DFT results

At the PBEsol on HSE06 geometries level, a defect pair of a vacancy on the Zn sublattice and a N-for-O substitution in wurtzite zinc monoxide (#186) (charge 0, spin 1/2, about C1 symmetry, nucleus: Zn with 3 O at 1.96 to 2.02 Å and 1 N at 1.99 Å, 1.99 Å from the atom with the most spin) (remark: this charge is never the stable one; the isotropic part lacks core polarization) shows an a_iso(⁶⁷Zn) of -7.64 MHz and a Zn-67 anisotropic HFCC A_dip (A∥ = A_iso + 2A_dip) of 2.27 MHz.